Computed values

With LAK on r2SCAN geometries, we obtain for an In atom (bonded to 5 O at 2.06 to 2.27 Å) in non-crystalline In–Ga–Zn oxide with [In]:[Ga]:[Zn] = 3:2:1 (pristine, quenched model 8) (remark: such values missed their lab check, which had only other elements; a learned potential made the glass) a ¹¹⁵In quadrupole coupling C_Q (eQV_zz/h) of 374 MHz.
Calculations on gaseous YH(OEt)2 (name: diethoxohydridoyttrium) with binary-encounter-Bethe (BEB) theory on G0W0 levels//ωB97X-D3(BJ) (remark: not checked against measurements) yield a Maxwell-averaged electron ionisation rate coefficient ⟨σv⟩ at Te = 2 eV of 7e-16 m³/s, a Maxwell-averaged electron ionisation rate coefficient ⟨σv⟩ at Te = 3 eV of 5.1e-15 m³/s, a Maxwell-averaged electron ionisation rate coefficient ⟨σv⟩ at Te = 5 eV of 3e-14 m³/s and a Maxwell-averaged electron ionisation rate coefficient ⟨σv⟩ at Te = 10 eV of 1.5e-13 m³/s.
Calculations on the aqueous cleavage of the Si-O bond of Si(OH)3-OSi(CH3)3 (a cluster model of a silylated oxide or low-k film) by H3PO4 (with 3 extra explicit water molecules and 1 M etchant, via an associative route) with ωB97M-V/SMD//B3LYP-D4 (remark: this method missed its lab check) yield a ΔE_elec of the adduct intermediate Int3 vs. separated reactants of 4.3 kJ/mol, an electronic energy of the fourth transition state (hydrogen transfer) relative to the isolated reactants of 6.7 kJ/mol, a relative electronic energy of intermediate 4 (adduct, separated reactants = 0) of -8.8 kJ/mol, an electronic energy ΔE of transition state 5 (Si–O scission) with respect to the free reactants of -6.9 kJ/mol and an electronic energy of the product complex relative to the isolated reactants of -43.5 kJ/mol.
Calculations on Ca on Al's site next to Hf on Al's site in wurtzite AlN (space group P63mc) (charge -1, spin 1/2, about C1 symmetry, nucleus: N with 4 Al at 1.87 to 1.90 Å, 3.59 Å from the atom with the most spin) with r2SCAN on HSE06 geometries (remark: in a test radical the isotropic part was over 25% off the all-electron value) yield an isotropic hyperfine parameter A_iso of ¹⁴N of 22.6 MHz and a ¹⁴N anisotropic hyperfine constant b (A∥ = a + 2b) of 1.58 MHz.
With HISS, we obtain for a Ga dangling bond (backed by two As and one O) with added OH near the interface of Al2O3 on cation-terminated In0.5Ga0.5As(001) (within In0.5Ga0.5As at 0.3 Å from interface 2, formed by Al2O3 and the lower In0.5Ga0.5As(001) surface ending in a cation plane) (remark: one site in one model; the site was built around H, so may be tight; a lower structure may be missing; the passivant also bonds to other atoms; not checked against measurements) a free-radical OH binding energy (positive for binding), total charge 0 unchanged of 4.52 eV, an E_bind (> 0 for bound) with respect to free OH•, EF at VBM(In0.5Ga0.5As) of 3.12 eV, an Eb relative to an isolated OH radical (positive if bound), EF at midgap of In0.5Ga0.5As of 3.54 eV and an Eb(OH) relative to the isolated OH radical, Eb > 0 if bound, EF = EC of In0.5Ga0.5As of 3.96 eV.
Calculations on polar orthorhombic (Pca21) ZrO2 with La on 6.25% of the cation sites and Cl on 3.12% of the anion sites (fully relaxed, one Zr30La2O62Cl2 SQS, lowest unconstrained polarization switching pathway found for 32 f.u.) with r2SCAN+rVV10 (remark: not checked against measurements; the saddle is unconfirmed) yield a switching barrier Eb of 47.5 meV per formula unit.
Calculations on HCl attack on an AlCl2(H2O)-SbH2 cluster representing AlSb with Al–Sb bond rupture in aqueous medium (3 additional explicit water molecules, 1 M preassociated etchant, direct pathway without adduct formation) with r2SCAN-D4/SMD//B3LYP-D4 (remark: this method missed its lab check; the change with temperature is unreliable; the metal has fewer neighbors than in many solids, so may react far more easily than its film; the metal may hold too few waters; ωB97M-V's barriers on metals are below measured ones) yield a base-10 logarithm of the per-bond Eyring rate in s⁻¹ at 80 °C and a pre-associated etchant concentration of 1 mol L⁻¹ of 3.4.
With hybrid DFT (HSE06), we obtain for Ca on Ga's site next to Fe on Ga's site in wurtzite GaN (space group P63mc) (in its lowest form at each charge) (remark: not checked against measurements) a hydrostatic strain-induced shift in formation energy for charge state q = -1 at ΔV/V = -1.5%, with EF at the valence band maximum of 226 meV, a hydrostatic strain-induced shift in formation energy for charge state q = -1 at ΔV/V = +1.5%, with EF at the valence band maximum of -223 meV, an E_form(ε_biax = -2%) − E_form(ε_biax = 0), (001) plane, q = -1, EF = EV of 460 meV, an E_form(ε_biax = +2%) − E_form(ε_biax = 0), (001) plane, q = -1, EF = EV of -653 meV, a formation enthalpy change of the defect in charge state -1 with uniaxial loading along [100] to -1% strain, preferred orientation, Fermi energy at the valence-band edge of 38 meV and a formation enthalpy change of the defect in charge state -1 with uniaxial loading along [100] to +1% strain, preferred orientation, Fermi energy at the valence-band edge of -126 meV.
Calculations on ZnO (wurtzite), Li content 25% and Al content 25% of cation sites (no applied stress, one quasirandom Zn24Li12Al12O48 supercell, single-domain homogeneous reversal by way of the h-BN-type structure) with HSE06 on r2SCAN+rVV10 geometries yield a calculated band gap (at the transition state) of 2.60 eV.
With RPBE//rev-vdW-DF2, we obtain for H2 adsorbed on Si-terminated NiSi2(111) precovered with 7.8 Cl per nm² (1.15 nm² cell) (remark: the same calculation in rev-vdW-DF2 missed its lab check on clean surfaces) an energy of adsorption (negative = exothermic) of 0.00 eV and a change in E_ads with respect to the pristine surface (positive = less strongly bound) of -0.01 eV.
With harmonic transition-state theory on rev-vdW-DF2, we obtain for IrCl(CO)3(ads) → IrCl(CO)2(ads) + CO(ads) on O-covered Ir(111), initial O coverage 7.8 atoms nm⁻² (A = 1.03 nm²) (remark: this method missed its lab check on clean surfaces' barriers; the layer rearranges into a higher form than its reference, and a lower one may exist; may be too fast, as any rise to the separated fragments isn't counted) a log10 of the forward rate coefficient in s⁻¹ at 200 °C of 8.6, a log10 of the forward rate coefficient in s⁻¹ at 300 °C of 9.3, a log10 of the forward rate coefficient in s⁻¹ at 400 °C of 9.8 and a log10(sr) at 300 °C, with sr the reactive sticking coefficient without blocking by the layer of 0.0.
Calculations on the band of the antisymmetric C-H stretch of CH3 bonded to N (the 2nd highest in wavenumber of 3 such; 4 modes per cell) at the reacting site after the step N-H* + Hf(NMe2)4 → N-Hf(NMe2)3* + HNMe2 on β-Si3N4(10-10) with surface densities of 4.5 nm⁻² for NH2 and 4.5 nm⁻² for NH (simulation cell of 1.3 nm²) with DFT (PBEsol) (remark: such values missed their lab check in r2SCAN+rVV10; the product may have lower forms) yield an intensity-weighted band center in the harmonic approximation of 2876 1/cm.